formula	space group	theory	result
ZnPdIrZr	I-4m2	r²SCAN	reflectance at 450 nm 54 %; reflectance at 550 nm 50 %; reflectance at 633 nm 52 %; reflectance at 650 nm 52 %
LaYMg2	Fm-3m	r²SCAN	DOS at EF 1.16 per eV per atom
PdF4	P212121	r²SCAN shifted to the HSE06 gap	direct-transition absorption onset at α = 1 × 10⁴ cm⁻¹ 2.79 eV; calculated absorption threshold measured from the band-gap energy 0.02 eV; direct-transition absorption onset at α = 10 × 10⁴ cm⁻¹ 3.37 eV; direct contribution to the absorption coefficient at 589 nm 0.00 per μm; ideal solar cell efficiency for a 0.5 μm thick absorber with direct absorption only 7.1 %
BaLiP	P-6m2	r²SCAN+rVV10	conduction-band density-of-states effective mass 0.35 m0; effective density of states in the conduction band at 300 K 5.2e+18 per cm³; energy difference between the first and second conduction bands 1.90 eV; hole effective mass 0.32 m0; hole density-of-states effective mass 0.59 m0; effective valence band density of states (300 K) 1.1e+19 per cm³
SnPdSr	Pnma	r²SCAN	interband ε2 at 3 eV 10; interband ε2 at 5 eV 5.5
Ga4Mg4La5	I4/m	r²SCAN	intraband plasma frequency 2.27 eV; root-mean-square Fermi velocity 2.93 ×10⁵ m/s; electrical resistivity times electron MFP 30.8 ×10⁻¹⁶ Ω m²; ωp,min 2.10 eV; maximum plasma energy ħω_p 2.57 eV; product of bulk resistivity and mean free path (ρ0λ) along the optimal axis 24.4 ×10⁻¹⁶ Ω m²
Mn2SrKBr8	P-3	HSE	maximum absolute local magnetic moment on Mn (atomic-sphere integration) 4.28 μB
CoC4N2H4Cl2	Cmmm	r²SCAN+rVV10	band-gap shift per unit pressure -41.2 meV/GPa; calculated band gap volume deformation potential 1.05 eV; calculated slope of the minimum direct gap vs. ln(V/V0) 1.05 eV; d ln μ/d ln V of the magnetic moment μ -0.03; bulk modulus 25.6 GPa
Zn5Al	P4/mmm	r²SCAN	worst-axis resistivity scaling figure of merit ρ0 × λ 8.14 ×10⁻¹⁶ Ω m²
Ga2Pd4ZrSc	P-6m2	r²SCAN	occupation n_4s per Ga atom 1.2; centre of gravity of the occupied Ga 4s states with respect to the Fermi energy -6.80 eV; occupation n_4p per Ga atom 2.3; centre of gravity of the occupied Ga 4p states with respect to the Fermi energy -3.05 eV
GaCs3Ge2O7	C2/c	r²SCAN shifted to the HSE06 gap	long-wavelength index of refraction 1.67; optical dielectric constant 2.79; 589 nm refractive index 1.69; birefringence Δn at long wavelengths 0.019; Δn(589 nm) 0.020; Abbe number Vd 48
Ba2Ir2ZnSn3	Cm	r²SCAN	occupation n_5s per Sn atom 1.5; centre of gravity of the occupied Sn 5s states with respect to the Fermi energy -7.55 eV; occupation n_5p per Sn atom 3.1; centre of gravity of the occupied Sn 5p states with respect to the Fermi energy -2.96 eV
Y4PdBi	P21/m	r²SCAN	intraband plasma frequency 1.87 eV; root-mean-square Fermi velocity 2.37 ×10⁵ m/s; electrical resistivity times electron MFP 36.4 ×10⁻¹⁶ Ω m²; ωp,min 1.65 eV; maximum plasma energy ħω_p 2.05 eV; product of bulk resistivity and mean free path (ρ0λ) along the optimal axis 30.7 ×10⁻¹⁶ Ω m²
AgMg3Ba2Ge4	P-4m2	r²SCAN	Fermi-level DOS projected onto Ba 5d orbitals (per eV per Ba atom) 0.29; Fermi-level DOS projected onto Ag 4d orbitals (per eV per Ag atom) 0.15; Fermi-level DOS projected onto Ge 4s orbitals (per eV per Ge atom) 0.032; Fermi-level DOS projected onto Ge 4p orbitals (per eV per Ge atom) 0.66
K4MgU3O12	Im-3m	r²SCAN shifted to the HSE06 gap	direct-transition absorption onset at α = 10 × 10⁴ cm⁻¹ 4.41 eV; direct contribution to the absorption coefficient at 589 nm 0.00 per μm; ideal solar cell efficiency for a 0.5 μm thick absorber with direct absorption only 0.0 %
TiP2S6	R3	r²SCAN+rVV10	avg. Bader charge (Ti) 1.86 e; avg. Bader charge (P) 1.27 e; avg. Bader charge (S) -0.73 e
C12H19NO6	P21	r²SCAN	non-SOC r2SCAN band gap 4.23 eV
YRu4B4	I41/acd	r²SCAN	B–B nearest-neighbor distance 1.80 angstrom; distance between the nearest ruthenium and boron atoms 2.12 angstrom; distance between the nearest yttrium and ruthenium atoms 2.91 angstrom
NH4V3O7	P-1	r²SCAN+U+rVV10	energy above the hull (EAH) 40 meV per atom; ρ 3.24 g/cc
Zn4AuAg4	I4/mmm	r²SCAN	ΔHf 0.0 eV/atom
MgB2H6	P1	r²SCAN	ΔHf -0.2 eV/atom
CeCaRb2O4	P2/m	r²SCAN	calculated energy gap 2.4 eV
C14H7Cl2FN2O3	P-1	r²SCAN+rVV10	conduction-band effective mass 5.50 m0
CsTeS2	P2/c	r²SCAN+rVV10	energy above the hull (EAH) 66 meV per atom; E_coh per atom 2.99 eV/atom; ρ 3.68 g/cc; formation energy with SOC -0.625 eV/atom